{"compound": "GdCoSi", "space_group": "P4/nmm, No. 129", "method": "r²SCAN", "E_form [eV/atom]": -0.67}
{"compound": "Sc2Cu3Al", "space_group": "P63/mmc", "method": "r²SCAN", "E_form [eV/atom]": -0.38}
{"compound": "K3NaHg2F9", "space_group": "P-3m1", "method": "r²SCAN", "E_form [eV/atom]": -2.27}
{"compound": "KBiZnTe3", "space_group": "P21/m, No. 11", "method": "r2SCAN+rVV10", "E_form [eV/atom]": -0.64}
{"compound": "Y2CoNiZn", "space_group": "Imm2, No. 44", "method": "r²SCAN", "E_form [eV/atom]": -0.29}
{"compound": "Nb2O3F3", "space_group": "R-3m, No. 166", "method": "r²SCAN", "E_form [eV/atom]": -3.14}
{"compound": "Tl3U2NpS6", "space_group": "C2/m, No. 12", "method": "r2SCAN+rVV10", "E_form [eV/atom]": -1.38}
{"compound": "Ti4VAl3", "space_group": "Pmma, No. 51", "method": "r²SCAN", "E_form [eV/atom]": -0.36}